According to DFT-r2SCAN, intermetallic Pd8Au3 (C2/m, no. 12) has a volume of 15.6 Å³ per atom.